Simulation summary

Ga2Al2Hf3Sn2O16 (space group C2/m) was studied in DFT-r2SCAN, where its bulk modulus K equals 184 GPa. Within DFT-r2SCAN, La3Y5Pd4 (space group P4/mmm) is found to have a bulk modulus K of 57 GPa. Within DFT-r2SCAN, SbAs$_3$O$_6$ (space group Pc) is found to have a bulk modulus K of 14 GPa. Cu9Zn2Si2 (space group I-43m) was studied in DFT-r2SCAN, where its bulk modulus K equals 152 GPa. Within r2SCAN+rVV10, InGeP (space group Pmn2$_1$) is found to have a bulk modulus K of 70 GPa. AlMoF$_6$ (space group P2$_1$/c) was studied in r2SCAN+U+rVV10, where its bulk modulus K equals 41 GPa. BaMn2VO4(AsO4) (space group R3) was studied in r2SCAN+U, where its bulk modulus K equals 68 GPa. Zr2NbBeB5 (space group P3m1) was studied in DFT-r2SCAN, where its bulk modulus K equals 240 GPa. CaAl$_2$O$_4$ (space group Fd$\bar{3}$m) was studied in DFT-r2SCAN, where its bulk modulus K equals 178 GPa. Within DFT-r2SCAN, Pb$_3$MoO$_6$ (space group P$\bar{1}$) is found to have a bulk modulus K of 33 GPa. Al$_5$Nb$_3$O$_{12}$ (space group P6$_3$/mmc) was studied in r2SCAN+rVV10, where its bulk modulus K equals 250 GPa. Within r2SCAN+rVV10, BaBe$_8$As$_2$P$_4$ (space group Immm) is found to have a bulk modulus K of 84 GPa.